First-principles data

| Compound | System | Method | Mean length of the stretching bonds [Å] | Cartesian force constant between the bond's two atoms (along the bond) [eV/Å²] |
|---|---|---|---|---|
| Q³ α-cristobalite SiO2(101) surface (4.9 SiOH nm⁻²) | band of the O-H stretch of OH bonded to Hf (the 2nd highest in wavenumber of 3 such; one mode per cell) at the reacting site before the step Hf-O-H* + SiH(NMe2)3 → Hf-O-SiH(NMe2)2* + HNMe2 (earlier: HfCl4 binds at O-H and loses Cl as HCl, then H2O replaces the grafted group's Cl with OH, releasing HCl (three times)), 1.6 nm² cell | r2SCAN+rVV10 | 0.959 | 51.2 |